Calculated properties

Q: What does r²SCAN give for Na₂Zn₂O₃ [P4₃2₁2]?
A: The K0 is 87 GPa.